Within HSE06, cadmium lanthanum manganese oxide (CdLa2MnO6) (R3) (R3 ordered phase, 57% dissimilar pairs) is found to have a calculated band gap of 3.56 eV.